Formula & Symmetry & System & Functional & Result \\
\hline
PaCl$_4$ & - & thin (001)-oriented layer, about 8 Å thick, with I for the outermost Cl & HISS & calculated bandgap energy 2.95 eV \\
theta-MnN & I4/mmm & Cu substituting for Mn, 1 in 16 & r2SCAN+rVV10 & density of electronic states g(E) within roughly 0.4 eV on either side of the Fermi level 0.289 states/eV per atom; spin polarisation near the Fermi level -1.03 %; M$_{tot}$ per cell 4.494 μ_B; maximum atom-resolved spin moment 3.440 μ_B \\